Calculated properties

Task: estimate the binary-encounter-Bethe (BEB) theory on G0W0 levels//ωB97X-D3(BJ) result for gaseous EtCp (name: ethylcyclopentadienyl radical) (remark: not checked against measurements).
Answer: total electron-impact ionization cross section at 70 eV 18.0 Å², total electron-impact ionization cross section at 100 eV 17.3 Å², total electron-impact ionization cross section at 200 eV 13.6 Å², total electron-impact ionization cross section at 500 eV 7.88 Å² and total electron-impact ionization cross section at 1000 eV 4.76 Å²

Task: estimate the binary-encounter-Bethe (BEB) theory on G0W0 levels//ωB97X-D3(BJ) result for gaseous c-Si6H12 (name: cyclohexasilane) (remark: not checked against measurements).
Answer: total electron-impact ionization cross section at 70 eV 26.3 Å², total electron-impact ionization cross section at 100 eV 24.0 Å², total electron-impact ionization cross section at 200 eV 17.3 Å², total electron-impact ionization cross section at 500 eV 9.41 Å² and total electron-impact ionization cross section at 1000 eV 5.53 Å²

Task: estimate the binary-encounter-Bethe (BEB) theory on G0W0 levels//ωB97X-D3(BJ) result for gaseous SeCl(NCO) (name: chloro(isocyanato)selenium) (remark: not checked against measurements).
Answer: total electron-impact ionization cross section at 70 eV 11.7 Å², total electron-impact ionization cross section at 100 eV 11.4 Å², total electron-impact ionization cross section at 200 eV 9.14 Å², total electron-impact ionization cross section at 500 eV 5.39 Å² and total electron-impact ionization cross section at 1000 eV 3.27 Å²

Q: What does binary-encounter-Bethe (BEB) theory on Hartree-Fock orbitals with an ωB97M-V threshold give for gaseous Zr(GeH3)(NMe2)3 (name: tris(dimethylamido)(germyl)zirconium) (remark: not checked against measurements)?
A: The total electron-impact ionization cross section at 70 eV is 31.8 Å², the total electron-impact ionization cross section at 100 eV is 30.8 Å², the total electron-impact ionization cross section at 200 eV is 24.2 Å², the total electron-impact ionization cross section at 500 eV is 14.1 Å² and the total electron-impact ionization cross section at 1000 eV is 8.54 Å².

Task: estimate the binary-encounter-Bethe (BEB) theory on G0W0 levels//ωB97X-D3(BJ) result for gaseous Pt(MeCp)HMe2 (name: hydridodimethyl(methylcyclopentadienyl)platinum) (remark: not checked against measurements).
Answer: total electron-impact ionization cross section at 70 eV 29.7 Å², total electron-impact ionization cross section at 100 eV 28.7 Å², total electron-impact ionization cross section at 200 eV 22.6 Å², total electron-impact ionization cross section at 500 eV 13.2 Å² and total electron-impact ionization cross section at 1000 eV 7.97 Å²

Q: What does binary-encounter-Bethe (BEB) theory on Hartree-Fock orbitals with an ωB97M-V threshold give for gaseous SiF3(hmds) (name: (bis(trimethylsilyl)amino)trifluorosilane) (remark: not checked against measurements)?
A: The total electron-impact ionization cross section at 70 eV is 28.1 Å², the total electron-impact ionization cross section at 100 eV is 27.9 Å², the total electron-impact ionization cross section at 200 eV is 22.8 Å², the total electron-impact ionization cross section at 500 eV is 13.6 Å² and the total electron-impact ionization cross section at 1000 eV is 8.34 Å².

Q: What does binary-encounter-Bethe (BEB) theory on G0W0 levels//ωB97X-D3(BJ) give for gaseous SiCl4(PMe3) (name: tetrachloro(trimethylphosphine)silicon) (remark: not checked against measurements)?
A: The total electron-impact ionization cross section at 70 eV is 30.2 Å², the total electron-impact ionization cross section at 100 eV is 28.7 Å², the total electron-impact ionization cross section at 200 eV is 22.0 Å², the total electron-impact ionization cross section at 500 eV is 12.5 Å² and the total electron-impact ionization cross section at 1000 eV is 7.47 Å².

Task: estimate the binary-encounter-Bethe (BEB) theory on G0W0 levels//ωB97X-D3(BJ) result for gaseous As(NHMe)3 (name: tris(methylamino)arsine) (remark: not checked against measurements).
Answer: total electron-impact ionization cross section at 70 eV 21.5 Å², total electron-impact ionization cross section at 100 eV 20.8 Å², total electron-impact ionization cross section at 200 eV 16.3 Å², total electron-impact ionization cross section at 500 eV 9.49 Å² and total electron-impact ionization cross section at 1000 eV 5.73 Å²

Q: What does binary-encounter-Bethe (BEB) theory on G0W0 levels//ωB97X-D3(BJ) give for gaseous SiCpMe (name: (cyclopentadienyl)(methyl)silicon) (remark: not checked against measurements)?
A: The total electron-impact ionization cross section at 70 eV is 19.5 Å², the total electron-impact ionization cross section at 100 eV is 18.6 Å², the total electron-impact ionization cross section at 200 eV is 14.2 Å², the total electron-impact ionization cross section at 500 eV is 8.14 Å² and the total electron-impact ionization cross section at 1000 eV is 4.88 Å².